Calculated properties

Task: estimate the revTPSS result for monoclinic Sn$_3$Si$_3$N$_8$ [Pm, #6] (+2.4% equibiaxial strain in (010)).
Answer: electron effective mass 0.26 m0

Task: estimate the rSCAN result for BaPbZr2O6 [Pmm2] (+3% biaxial strain in the (001) plane, other dimensions held) (remark: doubtful).
Answer: electron effective mass 0.74 m0

Q: What does LDA give for tetragonal ScInN$_2$ [I4$_1$/amd, #141]?
A: The electron effective mass is 0.21 m0.

Task: estimate the r2SCAN+D3(BJ)-ATM result for cubic KF [Fm-3m, #225] (+2% uniaxial deformation along [001]).
Answer: electron effective mass 0.55 m0